1. triclinic NiHf11O24 (No. 2): DFT-HSE06 theoretical band gap 2.09 eV
2. ScGa3O6 (R-3): DFT-HSE06 theoretical direct band gap 5.33 eV
3. rhombohedral Ba3Y2O6 (No. 167): r²SCAN, quasi-harmonic to first order mean linear thermal expansion coefficient at room temperature from r2SCAN 13.7 ppm/°C, r²SCAN mean coefficient of linear thermal expansion (CLTE) between 300 and 1000 K 14.5 ppm/°C, r2SCAN Grüneisen parameter γ at room temperature 1.57, α_V B_T (300 K, r²SCAN) 3.17 MPa/K, linear thermal expansion coefficient along the a axis at room temperature (r2SCAN) 16.0 ppm/°C, α_b (300 K, r2SCAN) 16.0 ppm/°C
4. monoclinic MgBeAl2Si2N6 (No. 4): DFT-r2SCAN formation energy from the elements -1.41 eV/atom
5. monoclinic Cu2HgSnTe2S2 (No. 5): DFT-HSE06 theoretical band gap 0.56 eV
6. monoclinic LaVO4: derived from the study of a defect (r²SCAN, against HSE06's band edges), and from the study of self-trapping (r²SCAN, with the carrier's self-interaction removed) energy cost of replacing a hole with a proton -1.87 eV
7. hexagonal Ti5Nb4Pt6B18 (No. 187): DFT-r2SCAN shear modulus G 144 GPa, modulus of elasticity in tension 364 GPa
8. Nb2ReRuAu2 (P4mm), (001) surface: DFT-r2SCAN E_ad (intact H2O, r2SCAN) -0.25 eV
9. RbAg(OH)4 (C2/m): r²SCAN+rVV10 bulk modulus K 33 GPa
10. monoclinic PbGaF7 (No. 14): r²SCAN+rVV10 mass density 6.17 g/cm³, decomposition energy ΔE_d (compound minus competing phases) 29 meV per atom, cohesive energy per atom 3.82 eV/atom
11. tetragonal AcTh2NbO8 (No. 121): DFT-r2SCAN mass density 8.31 g/cm³, decomposition energy ΔE_d (compound minus competing phases) 96 meV per atom, cohesive energy per atom 7.43 eV/atom
12. KCuTiS3 (Cmcm), (132) surface: DFT-r2SCAN surface energy per unit area 0.39 J/m^2